First-principles data

tetragonal CaCl$_{2}$ (101), t$_{film}$ = 3.5 Å by HSEsol → computed minimum direct band gap 5.713 eV [experiment: bulk CaCl2 (Pnnm): band gap = 10.5 eV (single crystal, XPS and quantum yield)]
Cu1 F6 Pd1 Tl2 [No. 139], neutral $\mathrm{Vac_{F}}$ defect, 30-atom simulation cell, with respect to the elemental phases by PET-MAD-S 1.6 (machine-learned potential) → defect formation enthalpy ΔH$_{f}$ 3.0 eV
Al1 P1 S1 Zn1 (11$\bar{2}$0) [No. 160], t$_{film}$ = 5.7 Å by HISS → computed minimum direct band gap 2.229 eV
Au1 In1 Ni2 Sb1 [No. 156], $\mathrm{Sn_{Sb}}$ defect, on 1 of 6 sublattice sites by DFT (PBEsol) → DOS within ~0.4 eV of E$_{F}$ 0.448 states/eV per atom
As1 Ba1 Cu1 (001) [No. 198], t$_{film}$ = 9.9 Å by r2SCAN meta-GGA → surface energy per unit area 0.6 J m⁻²
WP2 [Cmc21] by SOGGA → DOS within ~0.4 eV of E$_{F}$ 0.186 states/eV per atom
Cs2BiCl5 [I4mm] by HSE06 hybrid DFT → lattice constant a 8.101 Å, c-axis lattice parameter 9.449 Å
Al1 Au1 S2 [No. 72], $\mathrm{Hg_{Al}}$ defect, on 1 of 8 sublattice sites by DFT-LDA (remark: doubtful: it includes the strain energy of another functional's geometry) → substitution energy 3.0 eV
C1 N4 Nb1 Zr4 [No. 166], neutral $\mathrm{Nb_{Zr}}$ defect (next to 6 N), 30-atom simulation cell, with respect to the elemental phases by r2SCAN+SOC → defect formation enthalpy ΔH$_{f}$ 1.3 eV
CsCuBr3 [C2221], neutral Cu vacancy, 40-atom cell by r2SCAN0 (remark: doubtful) → computed occupied-unoccupied gap 0.984 eV, net μ$_{spin}$ per cell 1 μ_B
Ca1 In2 Sn1 Te4 [No. 10] by r2SCAN meta-GGA → DOS within ~0.4 eV of E$_{F}$ 0.423 states/eV per atom
Mo1 Ni2 Ru2 (110) [No. 107], t$_{film}$ = 7.4 Å by HISS → work function φ 4.7 eV
Al3 Ga1 In1 Sb5 [No. 8] by PET-OMat-S+D3(BJ) (machine-learned potential) → heat of formation -0.1 eV/atom
Pt2 S3 Se1 [No. 6] by HSE03 → computed energy gap 0.7 eV
Y4Ir4Ga [C2/m], neutral Y vacancy (7-fold site), 27-atom cell, from the pure elements by PET-OMAD-S (machine-learned potential) → defect formation enthalpy ΔH$_{f}$ 3.8 eV
Al2 Cs2 O7 Sb2 [No. 164], $\mathrm{Ba_{Cs}}$ defect, on 1 of 6 sublattice sites by r2SCAN meta-GGA (remark: doubtful: the moment doesn't fit the electron count, so bands are partly filled on this k-mesh) → net μ$_{spin}$ per cell 0.556 μ_B, maximum atom-resolved spin moment 0.009 μ_B
Ag1 Au1 Pt1 Zn1 [No. 99] by r2SCAN meta-GGA → DOS within ~0.2 eV of E$_{F}$ 0.254 states/eV per atom, mean Fermi speed 10.68 10⁵ m/s
Ba1 F1 Sb1 Se2 [No. 14] by r2SCAN+D3(BJ) (remark: doubtful: differences from other cells or methods may come from unequal k-meshes, smearings or other settings) → m$_{h}$* (harmonic average over directions) 2.314 m_0
C1 N3 Zr4 [No. 123], $\mathrm{B_{C}}$ defect, on 1 of 4 sublattice sites by r2SCAN+D3(BJ) → substitution energy 0.9 eV
As3 Ga5 P1 Sb1 [No. 160], $\mathrm{Bi_{As}}$ defect (site 1 of 3), on 1 of 12 sublattice sites by PBEsol+D3 (remark: doubtful: it includes the strain energy of another functional's geometry) → substitution energy 1.0 eV
Cd1 Ge4 O2 S12 Sr4 Zn1 [No. 81] by DFT (PBEsol) → average volume per atom 23 Å^3/atom
Cl5 Nb1 Rb2 Se1 [No. 107], $\mathrm{Mo_{Nb}}$ defect, on 1 of 4 sublattice sites by MACE-MPA-0 (machine-learned potential) → substitution energy 2.4 eV
C1 Ge1 Si6 [No. 35] by r2SCAN meta-GGA (remark: doubtful: the cell and its end members may not have kept one structure) → ΔH$_{mix}$ relative to GeSi$_{3}$ (Cmme) and CSi$_{3}$ (Cmme) -89.63 meV per atom
Au1 Ba2 P1, slab cut parallel to the (110) plane, ca. 8 Å thick, in the ordered crystal's own setting by HISS → computed energy gap 0.7 eV
In1 Sc1 Te2 (11$\bar{2}$0) [No. 166], t$_{film}$ = 10.4 Å by N12 → DOS within ~0.2 eV of E$_{F}$ 0.281 states/eV per atom
Ag1 Ba1 In1 Mg2 [No. 107] by PET-OMat-S (machine-learned potential) → single-crystal elastic constant C11 32.18 GPa, single-crystal elastic constant C12 33.19 GPa, single-crystal elastic constant C13 30.48 GPa, single-crystal elastic constant C33 37.63 GPa, single-crystal elastic constant C44 16.61 GPa
TaPt [Pmma], neutral Pt vacancy (site 1 of 2), 24-atom cell, Ta-rich by DFT (PBEsol) → defect formation enthalpy ΔH$_{f}$ 2.3 eV
Co1 Cu1 Pt1 Ti1 [No. 47] by DFT-LDA → DOS within ~0.4 eV of E$_{F}$ 0.419 states/eV per atom
C15 TiCr$_{2}$ by r2SCAN meta-GGA → lattice constant a 6.809 Å, density 6.391 g/cm³, mean nearest-neighbour (NN) spacing 2.546 Å, Ti–neighbour distance averaged over the 16 closest atoms 2.854 Å [experiment: a = 6.957 Å (α, C15, MgCu2 type)]
Mo1 Nb1 S8 W2 [No. 1], $\mathrm{Bi_{W}}$ defect (site 1 of 2), on 1 of 6 sublattice sites by DFT (PBEsol) (remark: doubtful: it includes the strain energy of another functional's geometry) → substitution energy 5.6 eV
Cd1 Pb1 Se1 Sn2 Te3 [No. 47] by PET-OMat-S (machine-learned potential) (remark: doubtful: the cell and its end members may not have kept one structure) → ΔH$_{mix}$ relative to PbCdSn$_{2}$Se$_{4}$ (Pmmm) and PbCdSn$_{2}$Te$_{4}$ (Pmmm) 9.761 meV per atom
C1 N1 Ta4 (010) [No. 12], t$_{film}$ = 7.7 Å by HISS → DOS within ~0.2 eV of E$_{F}$ 0.434 states/eV per atom